Calculated properties

monoclinic HfO2 [P21/c], La on Hf's site next to a vacancy of O, charge -2, spin 1/2, on the O site with 3 Hf at a mean 2.08 Å, about C1 symmetry, nucleus: Hf with 6 O at 2.03 to 2.31 Å, 3.24 Å from the atom with the most spin
functional: PBEsol on HSE06 geometries
remark: hardly checked against measurements for such a metal; the orbital term is left out, and may be large; the isotropic part lacks core polarization
¹⁷⁷Hf isotropic hyperfine parameter a$_{iso}$: -0.17 MHz
b(¹⁷⁷Hf) in A∥ = a + 2b: -2.37 MHz